| Compound | Symmetry | Case | Theory | Remark | Result |
|---|---|---|---|---|---|
| Cu1 Hf1 In1 Ni1 | F$\bar{4}$3m, #216 | Ti replacing Hf (Ti$_{\mathrm{Hf}}$), 1 in 8 | hybrid DFT (HSE06) | - | D(E) averaged from about 0.4 eV below to about 0.4 eV above E$_{F}$ 0.274 states/eV per atom |
| Nb2 Pd1 | P4/nmm, #129 | Ta replacing Nb (Ta$_{\mathrm{Nb}}$) (next to 13 Nb and 1 Pd), 1 in 16 | mBEEF | - | D(E) averaged from about 0.4 eV below to about 0.4 eV above E$_{F}$ 0.804 states/eV per atom |
| Al5 Co2 Ir2 Pt1 | C2/m, #12 | neutral Al-site vacancy (V$_{\mathrm{Al}}$) (next to 6 Al, 3 Co, 3 Ir and 2 Pt), 30-atom cell | hybrid DFT (HSE06) | - | D(E) averaged from about 0.4 eV below to about 0.4 eV above E$_{F}$ 0.277 states/eV per atom |
| Au1 Ba2 Zn3 | Fmmm, #69 | Ga replacing Au (Ga$_{\mathrm{Au}}$), 1 in 4 | vdW-DF2 | - | D(E) averaged from about 0.4 eV below to about 0.4 eV above E$_{F}$ 0.733 states/eV per atom |
| La2Pd6Zn | P-3m1 | neutral La vacancy, 27-atom cell | DFT-PBEsol | - | D(E) averaged from about 0.4 eV below to about 0.4 eV above E$_{F}$ 0.427 states/eV per atom |
| CaZn4Ge3 | P4/mmm | neutral Ca vacancy, 32-atom cell | BEEF-vdW | - | D(E) averaged from about 0.4 eV below to about 0.4 eV above E$_{F}$ 0.219 states/eV per atom |
| C7 Si5 | Pmm2, #25 | Bi replacing Si (Bi$_{\mathrm{Si}}$) (site 4 of 5), 1 in 20 | DFT-PBEsol | - | D(E) averaged from about 0.4 eV below to about 0.4 eV above E$_{F}$ 0.143 states/eV per atom |
| Ba6MgPbO2 | Fm-3m | - | WC | - | D(E) averaged from about 0.4 eV below to about 0.4 eV above E$_{F}$ 0.746 states/eV per atom |
| Nb1 Sn4 Ti1 | I4/mcm, #140 | - | DFT (r2SCAN) | - | D(E) averaged from about 0.4 eV below to about 0.4 eV above E$_{F}$ 0.565 states/eV per atom |
| Ag1 Al3 Ba2 Zn4 | P$\bar{4}$m2, #115 | Li replacing Ag (Li$_{\mathrm{Ag}}$), 1 in 4 | hybrid DFT (HSE06) | - | D(E) averaged from about 0.4 eV below to about 0.4 eV above E$_{F}$ 0.422 states/eV per atom |
| HfNiAuAl | P-3m1 | Ta substituting for Hf, 1 in 8 | rVV10 | - | D(E) averaged from about 0.4 eV below to about 0.4 eV above E$_{F}$ 0.473 states/eV per atom |
| dicobalt triselenide (0001) surface | R$\bar{3}$c, #167 | 10.3 Å film | DFT (LDA) | - | D(E) averaged from about 0.4 eV below to about 0.4 eV above E$_{F}$ 0.764 states/eV per atom |
| Hf2 Se10 Ti1 V2 | P$\bar{3}$m1, #164 | neutral Ti on the Hf site (Ti$_{\mathrm{Hf}}$), 45-atom cell | HSE06+D3(BJ) | - | D(E) averaged from about 0.4 eV below to about 0.4 eV above E$_{F}$ 0.227 states/eV per atom; spin polarisation in the vicinity of the Fermi level 77.04 %; net spin magnetisation per cell 6.003 μB; largest single-site spin moment (m$_{max}$) 1.405 μB |
| C4 Nb1 Zr3 | Cmmm, #65 | - | r2SCAN+SOC | - | D(E) averaged from about 0.4 eV below to about 0.4 eV above E$_{F}$ 0.225 states/eV per atom |
| B4 Co1 Fe4 Ni3 | Amm2, #38 | neutral B on the Fe site (B$_{\mathrm{Fe}}$) (next to 4 B, 1 Co, 3 Fe and 7 Ni), 36-atom cell | DFT-PBEsol | - | D(E) averaged from about 0.4 eV below to about 0.4 eV above E$_{F}$ 0.883 states/eV per atom; spin polarisation in the vicinity of the Fermi level -25.95 %; net spin magnetisation per cell 20.12 μB; largest single-site spin moment (m$_{max}$) 1.787 μB |
| In2 Sc1 Zn1 | P4/mmm, #123 | - | DFT (r2SCAN) | - | D(E) averaged from about 0.4 eV below to about 0.4 eV above E$_{F}$ 0.367 states/eV per atom |
| copper(II) aluminate | Fd$\bar{3}$m, #227 | - | r2SCAN+D3(BJ) | - | D(E) averaged from about 0.4 eV below to about 0.4 eV above E$_{F}$ 0.425 states/eV per atom; spin polarisation in the vicinity of the Fermi level -96.54 %; largest single-site spin moment (m$_{max}$) 0.666 μB |
| Ti3AuC | Pm-3m | B substituting for C, 1 in 8 | MS-B86bl | - | D(E) averaged from about 0.4 eV below to about 0.4 eV above E$_{F}$ 0.558 states/eV per atom |
| Al1 Nb1 W2 | Immm, #71 | - | OFR2 | - | D(E) averaged from about 0.4 eV below to about 0.4 eV above E$_{F}$ 0.882 states/eV per atom |
| TaW3Se6Te2 | Pmm2 | Ga substituting for W (site 2 of 3), 1 in 6 | hybrid DFT (HSE06) | - | D(E) averaged from about 0.4 eV below to about 0.4 eV above E$_{F}$ 0.334 states/eV per atom |
| Y3CuZnAg | I4/mmm | - | r2SCAN+D3(BJ) | - | D(E) averaged from about 0.4 eV below to about 0.4 eV above E$_{F}$ 0.696 states/eV per atom |
| Ca1 In4 Zn1 | Cmcm, #63 | - | DFT (r2SCAN) | doubtful | D(E) averaged from about 0.4 eV below to about 0.4 eV above E$_{F}$ 0.344 states/eV per atom |
| C15 LuRh2 | Fd-3m | - | DFT (r2SCAN) | - | D(E) averaged from about 0.4 eV below to about 0.4 eV above E$_{F}$ 0.676 states/eV per atom |
| Al1 Mo1 N3 Zr1 | I4mm, #107 | S replacing N (S$_{\mathrm{N}}$) (next to 4 Al, 1 Mo and 1 Zr), 16.7% S | DFT-PBEsol | - | D(E) averaged from about 0.4 eV below to about 0.4 eV above E$_{F}$ 0.371 states/eV per atom |